| compound | symmetry | system | theory | remark | volume strain ε_V [%] |
|---|---|---|---|---|---|
| PbSb2O6 | P-31m | at 4.5 GPa | GGA-PBE | - | -4.743 |
| strontium tin lead oxide (Sr2SnPbO6) | P4/mmm | under 4 GPa | GGA-PBE | - | -3.000 |
| TaSiC2 | P6_3mc | under 3 GPa | GGA-PBE | - | -1.461 |
| bismuth titanium aluminum oxide (Bi2TiAlO6) | P4/mmm | under 3 GPa | r²SCAN | - | -1.451 |
| LiBiGe2O6 | P4/mmm | under 6 GPa | GGA-PBE | - | -3.172 |
| intermetallic CoAgCu2 | P4/mmm | under 7.5 GPa | GGA-PBE | - | -4.939 |
| Co7GeSi | P3m1 | under 6 GPa | GGA-PBE | - | -2.779 |
| trigonal Se | P3_221 | under 6 GPa | r²SCAN+D3(BJ) | - | -18.59 |
| Cd6S3Se2Te | P4/mmm | at 2 GPa | GGA-PBE | - | -2.971 |
| WTiS2Se2 | P3m1 | under 3 GPa | rev-vdW-DF2 | - | -5.750 |
| zirconium titanium nitride (Zr2Ti3N5) | R-3m | under 3 GPa | GGA-PBEsol | - | -1.047 |
| tungsten molybdenum nitride (W5MoN6) | P-6m2 | under 10 GPa | GGA-PBE | - | -2.558 |
| magnesium zinc tin oxide (MgZnSn2O6) | R3 | under 8 GPa | GGA-PBEsol | - | -4.554 |
| potassium lutetium sulfide (KLuS2) | R-3m | under 0.5 GPa | GGA-PBE | - | -1.068 |
| Co2Ni2SiGe | P-6m2 | under 6 GPa | GGA-PBE | - | -2.779 |
| lead hafnium titanium oxide (Pb2HfTiO6) | P4/mmm | under 6 GPa | GGA-PBEsol | - | -3.012 |
| NbNO | I41md | at 8 GPa | GGA-PBE | - | -4.364 |
| CsPbClBr2 | P4/mmm | at 1 GPa | GGA-PBE | - | -4.448 |
| molybdenum rhenium telluride (MoReTe4) | P-6m2 | under 3 GPa | rVV10 | - | -6.533 |
| CoNiSi4 | P4/mmm | at 1.5 GPa | GGA-PBEsol | - | -0.811 |
| barium iron molybdenum selenide (Ba2FeMoSe6) | I4/m | under 1.5 GPa | GGA-PBEsol | doubtful | -2.752 |
| Li2MgSb2O7 | I4/mmm | under 9 GPa | GGA-PBE | - | -8.192 |
| Al2GaNP2 | P3m1 | at 1.5 GPa | GGA-PBE | - | -1.590 |
| SrBi2Ta2O9 | I4/mmm | at 6 GPa | r²SCAN | - | -4.197 |
| titanium yttrium scandium oxide (Ti2YScO6) | P3m1 | under 6 GPa | GGA-PBE | - | -3.818 |
| MoVP2I2 | P-6m2 | at 0.5 GPa | rev-vdW-DF2 | - | -1.640 |
| lead zinc telluride (PbZnTe2) | P-6m2 | under 1.5 GPa | PBE+D3(BJ) | - | -6.742 |
| GeSc2Se2Te2 | I-4m2 | under 3 GPa | GGA-PBEsol | - | -4.527 |
| titanium molybdenum aluminum carbide (Ti3Mo3Al2C4) | P3m1 | under 7.5 GPa | r²SCAN | - | -3.365 |
| Ge4Si5C3 | P3m1 | under 4 GPa | r²SCAN+D3(BJ) | - | -3.713 |
| cadmium mercury telluride (CdHgTe2) | P3m1 | under 1 GPa | DFT-LDA | - | -2.036 |
| vanadium tantalum niobium nitride (VTa2NbN4) | P3m1 | under 3 GPa | r²SCAN | - | -1.195 |